Simulation summary

Q: What does r²SCAN+rVV10 and r²SCAN give for rhombohedral ordered Mg₀.₅Hg₀.₅Se (R3m, #160)?
A: The maximum longitudinal piezoelectric stress coefficient is 0.37 C/m², the maximum d33 over all directions is 9.0 pC/N, the maximum shear piezoelectric charge constant is 17.2 pC/N, the magnitude of the hydrostatic piezoelectric strain constant is 0.6 pC/N, the max. longitudinal piezo voltage constant g is 88.0 mV m/N and the largest squared electromechanical coupling coefficient for thickness vibration is 1.9 %.

Q: What does r2SCAN meta-GGA give for Li2SrGeS4 (I-42m)?
A: The maximum longitudinal piezoelectric stress coefficient is 0.22 C/m², the maximum d33 over all directions is 3.8 pC/N, the maximum shear piezoelectric charge constant is 15.9 pC/N, the magnitude of the hydrostatic piezoelectric strain constant is 0.0 pC/N, the max. longitudinal piezo voltage constant g is 45.7 mV m/N and the largest squared electromechanical coupling coefficient for thickness vibration is 0.8 %.